Task: estimate the r2SCAN+U result for NiSrTeO6 (space group P312).
Answer: frequency of the strongest IR mode 527 1/cm, intensity of the strongest IR band 2457 km/mol, total infrared intensity 4574 km/mol and highest polar longitudinal optical phonon frequency 718 1/cm

Task: estimate the r2SCAN result for 6H-ZnS.
Answer: frequency of the strongest IR mode 274 1/cm, intensity of the strongest IR band 350 km/mol, total infrared intensity 534 km/mol and highest polar longitudinal optical phonon frequency 342 1/cm
When ZnS (zincblende, F-43m) is measured, the zone-centre LO phonon is 350 cm⁻¹ (298 K, Raman scattering).

Task: estimate the r2SCAN+rVV10 and r2SCAN result for InAsS3 (space group Pnma).
Answer: frequency of the strongest IR mode 153 1/cm, intensity of the strongest IR band 820 km/mol, total infrared intensity 2228 km/mol and highest polar longitudinal optical phonon frequency 366 1/cm

Q: What does r2SCAN give for α-B6O?
A: The frequency of the strongest IR mode is 1042 1/cm, the intensity of the strongest IR band is 1575 km/mol, the total infrared intensity is 1925 km/mol and the highest polar longitudinal optical phonon frequency is 1113 1/cm.